Simulation summary

Crystal; Space group; System; Functional; Result; measured
L10 CdPt; -; -; r²SCAN; "density 15.00 g/cm³; energy above competing phases -55 meV/atom; cohesive energy 3.77 eV/atom; states at Fermi level 0.25 per eV per atom"; -
CInSc2 MAX phase; -; -; GGA-PBEsol; "density 4.98 g/cm³; energy above competing phases 23 meV/atom; states at Fermi level 0.47 per eV per atom"; -
Tm2Sn2O7; Fd-3m; -; HSE; "density 8.38 g/cm³; energy above competing phases -27 meV/atom"; -
Nd2ScSi2; P4/mbm; -; r²SCAN; "density 5.35 g/cm³; energy above competing phases -10 meV/atom; states at Fermi level 0.59 per eV per atom"; -
Ca2Mg(PO4)2; P21/c; -; r²SCAN; "density 3.10 g/cm³; energy above competing phases 8 meV/atom; cohesive energy 5.76 eV/atom"; -
Ag8Ga7MnO16; C2/m; -; HSE; "density 7.13 g/cm³; energy above competing phases 8 meV/atom"; -
Lu7Ni2Te2; Imm2; -; GGA-PBEsol; "density 10.27 g/cm³; energy above competing phases -9 meV/atom; states at Fermi level 0.78 per eV per atom"; -
MnPd4; Cmmm; -; r²SCAN; "density 10.74 g/cm³; energy above competing phases -2 meV/atom; cohesive energy 4.23 eV/atom; states at Fermi level 0.76 per eV per atom"; -
BaCuSb; P6_3/mmc; -; r²SCAN; "density 6.11 g/cm³; energy above competing phases -19 meV/atom; cohesive energy 3.67 eV/atom; states at Fermi level 0.05 per eV per atom"; -
HoPdSn; P-62m; -; r²SCAN; "density 10.12 g/cm³; energy above competing phases -98 meV/atom; states at Fermi level 0.33 per eV per atom"; -
Ni3RhAl4; P4/mmm; -; r²SCAN; "density 6.62 g/cm³; energy above competing phases 12 meV/atom; cohesive energy 5.01 eV/atom; states at Fermi level 0.33 per eV per atom"; -
CaP2Ru2; I4/mmm; -; r²SCAN; "density 6.24 g/cm³; energy above competing phases -160 meV/atom; cohesive energy 5.32 eV/atom; states at Fermi level 0.25 per eV per atom"; -
Ca16MnO48Sn15; P-1; -; r2SCANh; "density 5.55 g/cm³; energy above competing phases 6 meV/atom"; -
ScRhSb; F-43m; -; r²SCAN; "density 7.21 g/cm³; energy above competing phases -99 meV/atom; cohesive energy 5.05 eV/atom; states at Fermi level 0.86 per eV per atom"; -
Zr2Co2Ga; P4/mbm; -; r²SCAN; "density 7.56 g/cm³; energy above competing phases 78 meV/atom; cohesive energy 5.10 eV/atom; states at Fermi level 0.73 per eV per atom"; -
AuBaGeZn2; I4mm; -; r²SCAN; "density 8.11 g/cm³; energy above competing phases 5 meV/atom; cohesive energy 2.96 eV/atom; states at Fermi level 0.33 per eV per atom"; -
L12 Rh3Zr; Pm-3m; no spin; r²SCAN; "density 10.95 g/cm³; cohesive energy 6.24 eV/atom; states at Fermi level 0.811 per eV per atom"; -
rhenium monosilicide (ReSi); P2_13; -; r²SCAN; "density 13.14 g/cm³; energy above competing phases 53 meV/atom; cohesive energy 6.31 eV/atom; states at Fermi level 0.62 per eV per atom"; density 13.04 g/cm³ (X-ray)
Ni2GeSi; P21/m; -; r²SCAN; "density 7.18 g/cm³; energy above competing phases 33 meV/atom; cohesive energy 4.83 eV/atom; states at Fermi level 0.27 per eV per atom"; -
HgMg2Te3; Cc; -; r2SCAN+rVV10; "density 5.18 g/cm³; energy above competing phases 12 meV/atom; cohesive energy 2.71 eV/atom"; -
Al5Cu5Sr2; Cmmm; -; r²SCAN; "density 4.96 g/cm³; energy above competing phases 55 meV/atom; cohesive energy 3.69 eV/atom; states at Fermi level 0.42 per eV per atom"; -
Ba4PbO6; R-3c; -; r²SCAN; "density 6.89 g/cm³; energy above competing phases 1 meV/atom; cohesive energy 4.96 eV/atom"; -
LaScSi; I4/mmm; -; r²SCAN; "density 4.57 g/cm³; energy above competing phases -28 meV/atom; cohesive energy 4.91 eV/atom; states at Fermi level 0.55 per eV per atom"; -
CaMo16O44; R-3; -; r²SCAN; "density 4.09 g/cm³; energy above competing phases 5 meV/atom; cohesive energy 5.73 eV/atom; states at Fermi level 0.17 per eV per atom"; -